DFT results

Formula, Case, Theory, Remark, Result
borophosphosilicate glass with a 3:2:14 molar ratio of boron to phosphorus to silicon (model composition Si28B6P4O75), "reaction P-O + CH3OH → P-OCH3 + H-O of one molecule with one P-O bond, in the pre-reaction complex at a representative 1.59 Å P–O bond, attacked P coordinated by 4 O, leaving O by 1 P and 1 Si at 129° to the bond", r2SCAN+rVV10, the glass is a bond-switching model, QTAIM charge of the attacked P center 3.76 e; partial charge (Bader) on the leaving O -1.60 e; net Bader charge on the reacting molecule's O -1.17 e; Bader charge q(H) of the transferred atom 0.61 e
phosphosilicate glass with one P to eight Si (modelled as Si32P4O74), "reaction P-O + CH3OH → P-OCH3 + H-O of one molecule with one P-O bond, at one 1.56 Å bond picked as typical, with the attacked P bonded to 4 O, and the leaving O to 1 P and 1 Si at an angle of 124° to the bond, before the molecule comes", r2SCAN+rVV10, the glass is a bond-switching model, QTAIM charge of the attacked P center 3.77 e; partial charge (Bader) on the leaving O -1.59 e